Relaxed structures from a DFT study of these cases:
- an O vacancy with added 2 H near the interface of amorphous Al2O3 on amorphous SiO2
- an O vacancy near the interface of amorphous Al2O3 on amorphous SiO2

They can include metastable forms and reference structures, such as a clean host or a free molecule. Learned potentials proposed many of the starting structures, and made any amorphous part.

A periodic cell (Al52H2O147Si35), relaxed in r2SCAN:
236
Lattice="11 0 0 0 11 0 0 0 24.3453" pbc="T T T"
Al 5.336 1.053 0.057
Al 2.475 2.959 0.061
O 4.011 8.769 0.056
Si 7.074 7.431 0.172
O 0.977 2.044 0.278
O 4.047 2.2 0.374
Si 8.879 5.228 0.444
O 3.061 6.138 0.355
Al 5.993 4.839 0.624
O 2.429 10.502 0.616
Al 0.875 0.339 0.763
Al 10.495 2.904 0.855
O 8.021 8.431 1.11
O 9.45 1.606 1.22
O 7.661 4.394 1.178
O 6.127 6.572 1.231
Al 9.79 7.858 1.226
O 1.839 8.128 1.557
Al 4.014 9.886 1.636
O 5.119 0.336 1.694
O 9.487 6.141 1.685
O 2.595 3.584 1.751
Al 2.476 6.5 1.937
O 5.438 4.019 2.041
Al 4.151 2.887 2.094
O 5.363 8.8 2.261
O 10.923 3.651 2.406
Al 7.069 9.239 2.498
O 0.6 10.936 2.49
Al 8.5 1.317 2.596
O 10.433 8.591 2.632
Al 1.259 9.26 2.825
O 7.475 10.887 2.779
O 1.259 5.649 2.917
Al 7.109 4.142 3.023
Al 10.333 5.253 2.985
Al 5.579 7.043 2.975
O 3.023 9.936 3.137
Al 5.864 0.939 3.24
O 7.094 2.3 3.192
Al 1.546 3.787 3.159
O 3.769 6.642 3.237
O 4.375 2.026 3.629
O 8.769 4.419 3.715
O 7.093 8.01 3.748
Al 0.338 0.908 3.914
O 6.27 5.551 3.924
O 9.622 1.408 3.994
O 1.556 2.131 4.007
O 2.793 4.143 4.402
O 10.195 6.313 4.386
Al 10.294 8.073 4.42
O 1.058 8.576 4.433
O 5.463 10.791 4.585
Al 3.058 5.839 4.735
Al 3.745 10.273 4.681
Al 3.131 2.41 4.979
Al 9.389 2.494 5.37
Al 9.276 5.115 5.378
Al 7.758 8.242 5.386
O 0.302 10.94 5.445
O 10.702 3.664 5.491
O 2.993 0.6 5.59
Al 6.116 5.844 5.706
O 3.447 8.816 5.66
O 4.358 5.683 5.873
O 7.94 10.042 5.933
O 7.942 6.239 5.995
O 8.293 3.645 6.093
O 2.038 6.569 6.105
Al 1.61 8.33 6.072
Al 6.414 10.962 6.087
O 6.076 7.646 6.176
Al 9.655 10.579 6.225
Al 1.636 0.197 6.618
O 9.504 1.326 6.676
O 6.575 1.525 6.687
O 3.485 2.991 6.715
Al 4.671 8.467 6.855
O 6.064 4.499 6.991
O 10.184 5.656 6.952
H 8.042 6.041 6.971
Al 7.056 3.077 7.166
Al 10.918 4.102 7.179
O 5.554 9.963 7.197
Al 4.343 4.52 7.297
Al 10.488 7.371 7.343
O 1.813 9.657 7.467
O 1.26 1.525 7.702
O 1.53 4.29 7.775
Al 2.006 5.973 7.795
O 10.156 10.504 7.99
H 7.488 0.113 8.286
Al 10.521 1.348 8.271
Al 2.495 2.839 8.278
O 10.071 3.126 8.415
O 3.648 5.869 8.388
O 9.096 7.963 8.454
O 0.761 6.958 8.586
O 4.09 8.7 8.587
O 8.171 5.453 8.668
Al 5.754 9.551 8.927
O 7.507 10.341 8.876
O 7.25 3.042 8.996
O 4.257 3.594 9.033
Al 2.529 9.381 9.064
Al 9.142 9.597 9.052
Al 8.806 3.984 9.338
Al 7.917 6.98 9.355
O 6.437 8 9.624
O 5.263 0.034 9.813
Al 5.819 3.641 9.888
O 1.966 2.711 9.986
O 2.575 10.865 10.027
O 10.863 0.96 10.117
Al 3.791 5.37 10.197
O 1.917 5.425 10.341
Al 0.865 6.856 10.346
O 2.012 8.255 10.416
O 5.666 5.276 10.464
Al 6.587 0.843 10.747
O 9.504 9.803 10.711
O 8.284 1.124 10.826
Al 1.629 1.208 10.828
O 9.582 4.159 10.881
Si 9.665 0.342 11.119
O 7.933 6.767 11.112
O 4.14 6.923 11.147
Al 6.012 6.979 11.212
O 10.47 7.242 11.24
Al 4.092 10.794 11.195
O 5.917 2.482 11.276
Al 1.646 3.91 11.369
Si 3.045 7.982 11.714
O 3.412 4.087 11.837
O 3.759 9.333 12.046
O 3.162 0.979 12.132
O 5.818 10.964 12.079
O 0.954 2.291 12.191
Si 9.173 7.083 12.165
Si 9.133 4.3 12.422
O 7.529 4.076 12.465
O 10.154 0.561 12.639
O 0.935 4.868 12.678
Si 6.416 3.017 12.811
O 2.089 7.286 12.797
O 6.151 7.778 12.777
O 9.336 5.755 13.071
O 8.697 8.269 13.162
Si 10.761 1.941 13.274
O 9.718 3.138 13.349
Si 3.686 3.979 13.452
Si 6.118 0.248 13.649
O 6.894 1.693 13.621
O 5.285 3.828 13.608
Si 1.645 5.938 13.628
Si 3.249 1.057 13.777
Si 7.196 8.409 13.822
O 3.061 2.628 14.121
O 3.036 5.26 14.198
O 6.964 10.009 14.182
O 4.672 0.496 14.321
O 2.118 0.126 14.444
O 0.12 1.661 14.809
O 0.648 6.446 14.768
O 7.129 7.696 15.269
Si 1.037 0.577 15.574
O 0.183 10.355 16.139
Si 10.965 6.503 16.216
O 9.771 5.425 16.422
O 10.334 7.97 16.484
O 1.837 1.278 16.764
Si 6.87 7.795 16.861
O 5.392 7.206 17.175
O 1.122 6.208 17.287
Si 10.671 9.33 17.282
O 7.066 9.374 17.326
O 8.162 1.144 17.605
O 7.791 6.695 17.608
O 1.596 3.658 17.734
Si 8.844 5.488 17.762
O 3.16 8.166 17.826
O 8.213 3.977 17.936
Si 1.826 2.121 18.123
O 9.421 9.93 18.088
Si 7.942 10.551 18.096
O 3.413 5.553 18.209
Si 4.204 6.985 18.224
Si 1.837 5.163 18.27
O 0.746 9.041 18.433
Si 8.03 2.49 18.584
O 3.253 1.948 18.869
Si 2.255 8.919 18.924
O 9.773 6.011 18.988
O 0.718 1.48 19.145
O 2.848 10.387 19.136
O 6.536 2.281 19.205
O 7.254 10.752 19.56
O 1.135 5.229 19.739
O 9.073 2.405 19.847
O 4.707 7.153 19.769
Si 3.35 0.698 19.904
Si 6.362 0.977 20.173
O 4.852 0.491 20.333
Si 10.677 5.704 20.301
O 2.341 8.04 20.281
Si 0.771 1.289 20.775
Si 3.708 7.532 21.004
O 9.726 4.667 21.093
O 2.332 0.997 21.151
Si 9.664 3.086 21.213
O 10.81 0.148 21.366
O 0.213 2.647 21.432
O 10.952 6.824 21.398
O 6.768 1.409 21.639
O 4.37 8.798 21.766
O 3.467 6.331 22.033
O 9.851 8.954 22.173
O 8.797 2.685 22.51
Si 10.973 7.865 22.616
Si 10.04 10.477 22.637
O 1.472 8.429 22.836
O 8.592 0.112 22.939
Si 7.766 1.495 22.886
O 2.576 4.098 23.152
Si 5.013 9.186 23.172
Si 3.54 5.376 23.345
O 5.255 10.739 23.311
O 6.35 8.28 23.399
O 5.093 4.914 23.541
O 8.008 6.267 23.858
O 10.874 10.475 24.019
O 10.505 7.393 24.09
O 6.874 1.813 24.186
O 10.006 4.277 24.244
Al 2.232 8.834 24.295

A periodic cell (Al52H2O147Si35), relaxed in r2SCAN:
236
Lattice="11 0 0 0 11 0 0 0 24.3453" pbc="T T T"
Al 5.34 1.095 0.062
Al 2.455 2.97 0.055
O 3.971 8.806 0.053
Si 7.044 7.47 0.177
O 0.947 2.065 0.266
O 4.029 2.218 0.373
O 3.049 6.144 0.384
Si 8.872 5.289 0.466
Al 5.987 4.866 0.627
O 2.398 10.539 0.634
Al 0.835 0.369 0.783
Al 10.468 2.926 0.847
O 7.994 8.482 1.103
O 9.443 1.615 1.222
O 7.659 4.451 1.207
O 6.102 6.604 1.234
Al 9.77 7.921 1.207
O 1.789 8.148 1.553
Al 4.003 9.939 1.62
O 5.128 0.382 1.708
O 9.482 6.208 1.715
O 2.566 3.587 1.75
Al 2.434 6.524 1.943
O 5.426 4.034 2.031
Al 4.135 2.909 2.092
O 5.334 8.84 2.239
O 10.887 3.65 2.422
Al 7.032 9.299 2.483
O 0.591 10.974 2.517
Al 8.505 1.36 2.616
O 10.387 8.662 2.623
Al 1.263 9.303 2.817
O 7.47 10.934 2.816
O 1.198 5.66 2.912
Al 7.088 4.21 3.042
Al 10.306 5.254 2.976
Al 5.545 7.074 2.971
O 3.012 9.956 3.126
O 7.114 2.365 3.199
Al 1.527 3.792 3.161
O 3.726 6.685 3.24
Al 5.872 0.995 3.266
O 4.374 2.056 3.633
O 8.755 4.613 3.734
O 7.052 8.062 3.717
O 6.192 5.576 3.924
Al 0.336 0.936 3.95
O 9.629 1.454 4.004
O 1.559 2.155 4.027
O 2.793 4.181 4.372
Al 10.214 8.331 4.411
O 1.016 8.609 4.423
O 10.347 6.401 4.468
O 5.464 10.786 4.584
Al 3.104 5.854 4.749
Al 3.737 10.278 4.668
H 0.225 6.314 4.891
Al 3.135 2.444 4.984
Al 9.395 2.465 5.437
Al 7.618 8.119 5.388
O 10.676 3.671 5.514
Al 9.127 5.163 5.481
O 0.348 10.949 5.469
O 3.029 0.613 5.595
O 3.396 8.824 5.641
Al 6.157 5.886 5.75
O 7.934 6.413 5.796
O 4.361 5.72 5.908
O 8.269 3.646 6.072
O 1.952 6.57 6.058
Al 1.582 8.364 6.068
Al 6.239 0.071 6.156
O 5.987 7.693 6.162
O 7.836 9.991 6.318
Al 9.741 10.485 6.303
O 6.457 1.685 6.473
Al 1.683 0.209 6.639
O 9.499 1.241 6.676
O 3.445 3.032 6.689
O 10.156 5.666 6.946
Al 4.593 8.476 6.87
O 6.077 4.565 7.039
Al 7.041 3.121 7.18
Al 10.848 4.088 7.22
O 5.47 9.981 7.222
Al 4.341 4.529 7.314
H 7.642 9.953 7.297
Al 10.369 7.371 7.417
O 1.769 9.637 7.458
O 1.256 1.503 7.719
O 1.469 4.283 7.775
Al 1.958 5.957 7.792
O 10.085 10.447 8.089
Al 10.516 1.278 8.325
Al 2.475 2.848 8.287
O 10.04 3.038 8.41
O 3.592 5.833 8.392
O 9.006 7.961 8.495
O 0.742 7.006 8.552
O 4.013 8.649 8.568
O 8.286 5.3 8.836
O 7.228 2.948 8.97
O 4.226 3.539 8.982
Al 5.718 9.477 8.963
Al 2.478 9.361 9.084
O 7.389 10.27 9.113
Al 9.019 9.585 9.204
Al 7.854 6.855 9.308
Al 8.829 3.815 9.47
O 6.326 7.824 9.537
O 5.133 0.005 9.704
Al 5.781 3.545 9.863
O 1.929 2.713 9.983
O 2.522 10.844 10.016
O 10.902 0.936 10.151
Al 3.747 5.317 10.217
O 1.854 5.413 10.318
Al 0.829 6.85 10.331
Al 6.719 0.601 10.426
O 5.617 5.188 10.449
O 1.979 8.232 10.434
Al 1.645 1.203 10.84
O 8.357 1.161 10.779
O 9.546 9.798 10.816
O 9.823 4.02 10.914
O 7.884 6.757 11.086
O 4.105 6.876 11.139
Al 4.114 10.793 11.142
Si 9.698 0.351 11.162
O 5.9 2.32 11.153
Al 5.976 6.9 11.186
O 10.429 7.188 11.22
Al 1.569 3.906 11.36
Si 3.043 7.967 11.711
O 3.381 4.077 11.766
O 5.941 10.846 11.902
O 3.779 9.32 11.984
O 3.173 0.969 12.083
Si 9.128 7.02 12.137
O 0.974 2.285 12.226
O 7.623 3.897 12.187
Si 9.204 4.213 12.397
Si 6.469 2.891 12.619
O 10.162 0.576 12.69
O 0.959 4.873 12.71
O 2.117 7.298 12.835
O 6.12 7.69 12.766
O 9.28 5.682 13.032
O 8.679 8.182 13.166
Si 10.793 1.94 13.323
O 9.743 3.131 13.442
O 5.38 3.791 13.406
Si 3.771 3.956 13.358
Si 6.191 0.171 13.473
O 6.953 1.619 13.5
Si 1.72 5.92 13.639
Si 3.317 1.042 13.721
Si 7.171 8.339 13.796
O 3.178 2.615 14.076
O 3.142 5.237 14.131
O 6.982 9.946 14.111
O 4.744 0.426 14.152
O 2.201 0.136 14.448
O 0.193 1.659 14.848
O 0.752 6.393 14.821
O 7.09 7.663 15.264
Si 1.12 0.568 15.581
O 0.266 10.334 16.127
Si 0.021 6.48 16.238
O 9.816 5.411 16.431
O 10.392 7.954 16.479
O 1.905 1.257 16.791
Si 6.879 7.776 16.857
O 5.416 7.176 17.221
Si 10.712 9.326 17.261
O 7.081 9.358 17.318
O 1.14 6.193 17.352
O 8.182 1.139 17.6
O 7.828 6.691 17.593
O 1.605 3.633 17.787
Si 8.87 5.476 17.756
O 3.169 8.134 17.837
O 8.231 3.968 17.93
O 9.445 9.929 18.04
Si 7.962 10.54 18.073
Si 1.855 2.092 18.152
Si 1.856 5.138 18.319
O 3.434 5.527 18.262
Si 4.218 6.964 18.255
O 0.764 9.06 18.442
Si 8.051 2.483 18.576
O 3.272 1.938 18.921
Si 2.271 8.91 18.924
O 9.782 5.984 19.003
O 2.906 10.362 19.142
O 0.745 1.419 19.159
O 6.558 2.271 19.204
O 7.279 10.74 19.545
O 9.094 2.403 19.847
O 1.15 5.211 19.787
O 4.708 7.157 19.803
Si 3.379 0.671 19.93
Si 6.393 0.965 20.168
Si 10.683 5.69 20.317
O 2.33 8.039 20.288
O 4.884 0.485 20.366
Si 0.792 1.261 20.791
Si 3.697 7.551 21.019
O 9.74 4.655 21.125
O 2.346 0.94 21.177
Si 9.698 3.071 21.212
O 10.806 0.162 21.428
O 0.255 2.646 21.409
O 10.936 6.829 21.402
O 6.821 1.402 21.629
O 4.341 8.838 21.767
O 3.455 6.368 22.068
O 9.829 8.958 22.188
O 8.866 2.646 22.529
Si 10.956 7.867 22.614
Si 10.024 10.471 22.677
O 1.448 8.448 22.84
Si 7.786 1.497 22.896
O 8.577 0.095 23.001
O 2.561 4.122 23.16
Si 4.982 9.219 23.173
O 5.242 10.768 23.334
Si 3.527 5.396 23.363
O 6.314 8.304 23.4
O 5.082 4.934 23.549
O 7.992 6.311 23.874
O 10.487 7.392 24.092
O 10.851 10.441 24.072
O 6.873 1.857 24.173
O 9.991 4.327 24.272
Al 2.193 8.877 24.297

A periodic cell (Al52H2O147Si35), relaxed in r2SCAN:
236
Lattice="11 0 0 0 11 0 0 0 24.3453" pbc="T T T"
Al 2.472 2.944 0.044
Al 5.363 1.075 0.07
O 3.975 8.812 0.059
Si 7.05 7.457 0.182
O 0.954 2.047 0.256
O 4.055 2.206 0.349
O 3.074 6.129 0.37
Si 8.869 5.272 0.457
Al 5.978 4.853 0.628
O 2.402 10.543 0.655
Al 0.83 0.358 0.799
Al 10.476 2.905 0.832
O 8.004 8.463 1.11
O 9.462 1.59 1.229
O 7.657 4.435 1.198
O 6.108 6.588 1.237
Al 9.781 7.909 1.205
O 1.814 8.145 1.556
Al 4.004 9.935 1.644
O 5.118 0.39 1.728
O 2.584 3.534 1.749
O 9.489 6.192 1.699
Al 2.461 6.52 1.923
O 5.426 4.018 2.036
Al 4.156 2.859 2.085
O 5.345 8.831 2.233
O 10.9 3.627 2.408
Al 7.042 9.273 2.499
O 0.583 10.949 2.53
Al 8.496 1.339 2.608
O 10.418 8.611 2.633
Al 1.27 9.281 2.836
O 7.47 10.914 2.806
Al 10.343 5.238 2.929
O 1.228 5.637 2.867
Al 7.094 4.187 3.03
Al 5.553 7.073 2.971
Al 1.541 3.76 3.144
O 7.113 2.349 3.2
O 3.74 6.665 3.234
O 3.021 9.937 3.157
Al 5.87 0.968 3.308
O 4.368 2.041 3.651
O 8.768 4.62 3.704
O 7.042 8.022 3.73
O 6.224 5.565 3.927
Al 0.311 0.911 3.959
O 9.609 1.448 4.01
O 1.529 2.138 4.039
O 2.771 4.161 4.383
Al 10.222 8.21 4.423
O 1.017 8.601 4.446
O 10.423 6.294 4.471
O 5.468 10.767 4.613
Al 3.076 5.843 4.731
Al 3.75 10.268 4.709
H 0.293 6.224 4.919
Al 3.118 2.412 4.991
Al 9.37 2.455 5.433
Al 9.232 5.067 5.424
Al 7.724 8.243 5.365
O 10.648 3.682 5.511
O 0.236 10.939 5.49
O 2.955 0.587 5.593
Al 6.088 5.856 5.71
O 3.433 8.8 5.677
O 4.323 5.727 5.9
O 8.246 3.64 6.039
O 7.942 6.246 5.985
O 1.934 6.552 6.044
O 7.959 10.021 5.957
O 6.066 7.647 6.149
Al 1.603 8.361 6.083
Al 6.436 10.962 6.146
Al 9.621 10.597 6.367
O 6.498 1.608 6.458
Al 1.602 0.206 6.642
O 9.468 1.336 6.743
O 3.449 3.002 6.692
O 10.186 5.683 6.938
Al 4.674 8.464 6.879
O 6.037 4.512 6.962
H 8.027 6.048 6.972
Al 7.009 3.072 7.13
Al 10.891 4.107 7.215
O 5.601 9.926 7.224
Al 4.319 4.517 7.306
Al 10.408 7.42 7.409
O 1.756 9.647 7.462
O 1.218 1.534 7.71
O 1.511 4.29 7.758
Al 1.973 5.973 7.796
O 10.063 10.521 8.106
Al 2.482 2.835 8.286
Al 10.49 1.353 8.363
O 10.037 3.139 8.42
O 3.613 5.856 8.381
O 9.019 8.022 8.486
O 8.178 5.46 8.622
O 0.742 6.996 8.564
O 4.034 8.693 8.557
O 7.222 3.042 8.938
O 4.221 3.556 8.985
Al 5.745 9.545 8.973
Al 2.494 9.381 9.075
Al 8.981 9.658 9.188
Al 8.762 3.983 9.346
Al 7.852 6.971 9.331
O 7.367 10.331 9.274
O 6.321 7.877 9.576
O 5.103 0.054 9.723
Al 5.77 3.55 9.877
O 1.937 2.72 9.978
O 2.492 10.856 10.023
O 10.87 1.005 10.164
Al 3.759 5.34 10.207
O 1.873 5.421 10.304
Al 0.84 6.86 10.341
O 5.624 5.203 10.443
O 1.994 8.237 10.419
Al 6.712 0.596 10.497
Al 1.624 1.218 10.844
O 9.623 4.176 10.849
O 9.58 9.826 10.791
O 8.333 1.183 10.894
O 7.901 6.744 11.081
O 4.108 6.886 11.145
Si 9.69 0.37 11.185
O 5.91 2.351 11.18
Al 5.973 6.912 11.193
O 10.438 7.213 11.223
Al 4.09 10.81 11.152
Al 1.606 3.92 11.358
Si 3.041 7.979 11.708
O 3.389 4.086 11.784
O 5.882 10.867 11.945
O 3.763 9.334 11.997
O 3.143 0.978 12.097
Si 9.139 7.048 12.142
O 0.97 2.329 12.209
O 7.537 3.98 12.325
Si 9.125 4.268 12.383
O 10.218 0.573 12.699
Si 6.431 2.902 12.676
O 0.941 4.9 12.672
O 2.105 7.307 12.823
O 6.124 7.685 12.775
O 9.283 5.72 13.051
O 8.668 8.223 13.147
Si 10.792 1.973 13.304
O 9.723 3.147 13.35
Si 3.726 3.952 13.39
Si 6.14 0.18 13.515
O 6.913 1.62 13.545
O 5.321 3.758 13.479
Si 1.689 5.936 13.627
Si 3.267 1.045 13.736
Si 7.166 8.35 13.803
O 3.102 2.616 14.091
O 3.093 5.24 14.147
O 6.938 9.948 14.135
O 4.692 0.438 14.194
O 2.135 0.139 14.442
O 0.175 1.729 14.843
O 0.716 6.412 14.802
O 7.115 7.665 15.27
Si 1.066 0.601 15.574
O 0.181 10.389 16.125
Si 0.009 6.495 16.233
O 9.804 5.428 16.434
O 10.395 7.973 16.485
O 1.881 1.256 16.785
Si 6.881 7.779 16.86
O 5.414 7.179 17.208
O 1.139 6.193 17.334
O 7.076 9.361 17.325
Si 10.697 9.35 17.265
O 8.185 1.135 17.613
O 7.821 6.694 17.611
O 1.599 3.632 17.779
Si 8.868 5.482 17.764
O 3.167 8.133 17.825
O 8.24 3.969 17.937
Si 1.847 2.092 18.146
O 9.434 9.914 18.079
Si 7.955 10.538 18.09
O 3.432 5.527 18.247
Si 4.216 6.964 18.243
Si 1.854 5.139 18.304
O 0.782 9.104 18.42
Si 8.057 2.483 18.584
O 3.268 1.939 18.909
Si 2.282 8.921 18.914
O 9.784 5.988 19.009
O 2.941 10.361 19.137
O 0.743 1.417 19.159
O 6.565 2.28 19.214
O 7.265 10.742 19.556
O 1.153 5.212 19.775
O 4.704 7.159 19.792
Si 3.384 0.679 19.926
O 9.099 2.4 19.855
Si 6.395 0.976 20.18
Si 10.689 5.686 20.317
O 2.332 8.048 20.28
O 4.883 0.515 20.387
Si 0.795 1.26 20.79
Si 3.695 7.548 21.012
O 9.746 4.652 21.128
O 2.348 0.938 21.171
Si 9.707 3.067 21.217
O 10.813 0.164 21.434
O 0.266 2.648 21.408
O 10.956 6.818 21.407
O 6.833 1.41 21.64
O 4.345 8.826 21.773
O 3.456 6.353 22.051
O 9.848 8.949 22.182
O 8.886 2.632 22.539
Si 10.975 7.861 22.615
Si 10.037 10.46 22.678
O 1.465 8.444 22.843
Si 7.802 1.485 22.905
O 8.587 0.08 23.002
O 2.57 4.107 23.157
Si 4.989 9.208 23.179
Si 3.538 5.381 23.346
O 5.27 10.754 23.338
O 6.316 8.286 23.405
O 5.094 4.922 23.536
O 7.997 6.301 23.87
O 10.503 7.387 24.091
O 10.861 10.424 24.076
O 6.899 1.835 24.192
O 9.992 4.311 24.27
Al 2.2 8.888 24.302

A periodic cell (Al52H2O147Si35), relaxed in r2SCAN:
236
Lattice="11 0 0 0 11 0 0 0 24.3453" pbc="T T T"
Al 2.451 2.957 0.048
O 3.965 8.815 0.044
Al 5.338 1.08 0.058
Si 7.049 7.452 0.16
O 0.94 2.058 0.26
O 4.035 2.216 0.348
Si 8.852 5.256 0.45
O 3.076 6.133 0.382
Al 5.961 4.856 0.621
O 2.394 10.554 0.631
Al 0.82 0.365 0.785
Al 10.47 2.926 0.849
O 8 8.459 1.088
O 9.453 1.606 1.228
O 7.631 4.42 1.178
O 6.099 6.594 1.218
Al 9.771 7.881 1.22
O 1.819 8.163 1.55
Al 3.98 9.934 1.629
O 5.098 0.382 1.707
O 2.565 3.553 1.748
O 9.45 6.169 1.698
Al 2.456 6.536 1.933
O 5.407 4.025 2.031
Al 4.131 2.875 2.081
O 5.329 8.835 2.224
O 10.893 3.674 2.405
Al 7.032 9.278 2.457
O 0.568 10.953 2.514
Al 8.479 1.342 2.597
O 10.418 8.596 2.635
Al 1.24 9.28 2.834
O 7.455 10.913 2.775
O 1.237 5.669 2.894
Al 7.075 4.165 3.01
Al 10.325 5.284 2.981
Al 5.543 7.082 2.95
Al 1.522 3.798 3.147
O 3.003 9.96 3.142
O 7.076 2.328 3.187
O 3.736 6.683 3.245
Al 5.847 0.965 3.273
O 4.345 2.043 3.635
O 8.739 4.449 3.711
O 7.052 8.047 3.703
Al 0.303 0.923 3.937
O 6.229 5.58 3.896
O 9.596 1.452 4
O 1.51 2.158 4.032
O 2.76 4.168 4.385
O 10.214 6.318 4.415
Al 10.27 8.089 4.423
O 1.034 8.595 4.445
O 5.454 10.807 4.614
Al 3.021 5.857 4.734
Al 3.737 10.304 4.682
Al 3.103 2.436 4.978
Al 7.725 8.331 5.319
Al 9.357 2.54 5.37
Al 9.243 5.135 5.354
O 10.66 3.742 5.509
O 0.255 10.948 5.465
O 2.963 0.619 5.588
Al 6.062 5.891 5.666
O 3.435 8.847 5.664
O 4.323 5.683 5.863
O 7.911 6.318 5.853
O 7.916 10.105 5.915
Al 6.401 0.036 6.147
O 8.288 3.715 6.118
O 2.006 6.588 6.125
O 6.051 7.678 6.143
Al 1.619 8.355 6.072
Al 9.603 10.64 6.261
O 6.473 1.677 6.513
Al 1.611 0.209 6.617
O 9.496 1.385 6.678
O 3.45 3.031 6.696
H 7.962 6.318 6.817
Al 4.671 8.515 6.856
O 6.081 4.614 7.031
O 10.043 5.683 7.061
Al 7.026 3.139 7.153
Al 10.872 4.101 7.209
O 5.593 9.971 7.227
Al 4.337 4.538 7.299
Al 10.471 7.476 7.367
O 1.774 9.664 7.468
O 1.232 1.539 7.692
O 1.481 4.31 7.775
Al 1.988 5.986 7.822
O 10.035 10.523 8.023
H 9.099 5.528 8.084
Al 10.504 1.332 8.296
Al 2.476 2.854 8.272
O 10.051 3.112 8.448
O 3.626 5.85 8.404
O 9.015 7.991 8.476
O 0.72 6.972 8.591
O 4.06 8.692 8.56
O 8.403 5.408 8.846
O 7.23 3.081 8.974
O 4.229 3.557 8.991
Al 5.746 9.544 8.964
Al 2.513 9.387 9.068
Al 8.976 9.665 9.12
O 7.366 10.325 9.252
Al 7.899 7.001 9.432
Al 8.821 3.757 9.537
O 6.355 7.869 9.612
O 5.117 0.054 9.73
Al 5.755 3.549 9.893
O 1.945 2.725 9.977
O 2.516 10.849 10.035
O 10.903 0.981 10.116
Al 3.764 5.334 10.213
O 1.88 5.424 10.332
Al 0.844 6.861 10.358
O 2.006 8.238 10.417
Al 6.729 0.594 10.474
O 5.647 5.205 10.455
O 9.561 9.835 10.734
Al 1.644 1.215 10.828
O 8.373 1.238 10.769
O 9.766 4.086 10.955
Si 9.705 0.38 11.119
O 5.931 2.345 11.184
O 7.904 6.704 11.151
O 4.116 6.88 11.16
Al 5.969 6.908 11.227
O 10.431 7.194 11.244
Al 4.108 10.805 11.158
Al 1.608 3.91 11.365
Si 3.048 7.979 11.711
O 3.408 4.078 11.778
O 5.941 10.858 11.939
O 3.782 9.328 12.003
O 3.179 0.987 12.096
O 0.973 2.294 12.211
Si 9.156 7.027 12.195
O 7.612 3.944 12.284
Si 9.196 4.239 12.464
O 10.171 0.577 12.652
Si 6.472 2.902 12.667
O 0.966 4.871 12.706
O 2.101 7.3 12.815
O 6.132 7.698 12.796
O 9.314 5.703 13.107
O 8.685 8.213 13.179
Si 10.799 1.929 13.311
Si 3.764 3.959 13.381
Si 6.189 0.183 13.509
O 6.967 1.623 13.529
O 9.755 3.125 13.455
O 5.368 3.779 13.455
Si 1.715 5.927 13.639
Si 3.312 1.052 13.734
Si 7.178 8.353 13.827
O 3.147 2.624 14.09
O 3.139 5.253 14.135
O 6.974 9.954 14.149
O 4.744 0.457 14.181
O 2.204 0.124 14.446
O 0.191 1.633 14.832
O 0.745 6.399 14.816
O 7.115 7.659 15.284
Si 1.119 0.55 15.579
O 0.265 10.317 16.121
Si 0.019 6.471 16.242
O 9.815 5.401 16.433
O 10.388 7.942 16.484
O 1.902 1.249 16.782
Si 6.887 7.765 16.878
O 5.422 7.161 17.22
O 1.146 6.177 17.344
O 7.083 9.346 17.337
Si 10.712 9.315 17.264
O 8.182 1.127 17.601
O 7.834 6.678 17.612
O 1.603 3.619 17.781
Si 8.877 5.462 17.766
O 3.17 8.114 17.827
O 8.236 3.955 17.93
O 9.45 9.921 18.043
Si 1.852 2.079 18.148
Si 7.966 10.532 18.086
Si 1.861 5.123 18.316
O 3.439 5.509 18.252
Si 4.22 6.947 18.253
O 0.77 9.049 18.436
Si 8.053 2.47 18.58
O 3.27 1.925 18.915
Si 2.279 8.897 18.915
O 9.796 5.967 19.007
O 0.742 1.4 19.148
O 2.919 10.349 19.116
O 6.559 2.262 19.203
O 7.289 10.736 19.558
O 9.097 2.387 19.845
O 1.16 5.197 19.785
O 4.708 7.144 19.799
Si 3.381 0.653 19.92
Si 6.393 0.959 20.174
Si 10.694 5.671 20.325
O 2.334 8.031 20.281
O 4.886 0.472 20.356
Si 0.788 1.232 20.781
Si 3.698 7.541 21.018
O 9.751 4.631 21.124
O 2.342 0.907 21.163
Si 9.703 3.048 21.214
O 10.796 0.133 21.404
O 0.26 2.618 21.404
O 10.95 6.806 21.412
O 6.81 1.405 21.634
O 4.343 8.828 21.76
O 3.45 6.356 22.059
O 9.83 8.931 22.189
O 8.869 2.619 22.525
Si 10.963 7.849 22.623
Si 10.022 10.449 22.665
O 1.452 8.441 22.835
Si 7.785 1.475 22.898
O 8.571 0.069 22.981
O 2.547 4.119 23.159
Si 4.982 9.212 23.169
O 5.253 10.761 23.32
Si 3.526 5.384 23.355
O 6.311 8.291 23.392
O 5.079 4.913 23.528
O 7.989 6.291 23.853
O 10.504 7.378 24.103
O 10.856 10.439 24.053
O 6.884 1.825 24.184
O 9.973 4.301 24.25
Al 2.187 8.897 24.291
